First-principles data

Compound & Theory & Remark & Bond dissociation energy D_0 [eV] \\
\hline
unimolecular gas-phase decomposition of In(NCO) to In + NCO & PBE0-D3(BJ)//ωB97X-D3(BJ) & not checked against measurements & 4.12 \\
Zr(NH$_{2}$) + Cl channel of gas-phase ZrCl(NH$_{2}$) dissociation & PBE0-D3(BJ)//ωB97X-D3(BJ) & not checked against measurements; a ground state's spin is unsure & 5.35 \\
gas-phase dissociation MgMe(NH2) → Mg(NH2) + CH3 & r2SCAN-D4//ωB97X-D3(BJ) & not checked against measurements & 2.46 \\
FeCl + O channel of gas-phase FeOCl dissociation & B2GP-PLYP-D3(BJ)//ωB97X-D3(BJ) & not checked against measurements; a ground state's spin is unsure & 4.63 \\
gas-phase dissociation GeH3(iPr) → GeH2(iPr) + H & B2GP-PLYP-D3(BJ)//ωB97X-D3(BJ) & not checked against measurements & 3.52 \\
the gas-phase dissociation SiCpF → SiF + Cp & CCSD(T)//ωB97X-D3(BJ) & not checked against measurements & 3.26 \\
gas-phase dissociation SnMeF → SnMe + F & ωB97M-V//ωB97X-D3(BJ) & not checked against measurements & 5.08 \\
SnBr$_{2}$ + Cl channel of gas-phase SnClBr$_{2}$ dissociation & ωB97M-V//ωB97X-D3(BJ) & not checked against measurements & 1.96 \\
gas-phase dissociation Ge(allyl)Me3 → Ge(allyl)Me2 + CH3 & B2GP-PLYP-D3(BJ)//ωB97X-D3(BJ) & not checked against measurements & 3.37 \\
HfBr$_{2}$ + Br channel of gas-phase HfBr$_{3}$ dissociation & PBE0-D3(BJ)//ωB97X-D3(BJ) & not checked against measurements & 4.56 \\
the gas-phase dissociation Te(iPr)Cl → TeCl + iPr & ωB97M-V//ωB97X-D3(BJ) & not checked against measurements & 2.08 \\
gas-phase dissociation Si(NMe2)3(OH) → Si(NMe2)3 + OH & PBE0-D3(BJ)//ωB97X-D3(BJ) & not checked against measurements & 5.47 \\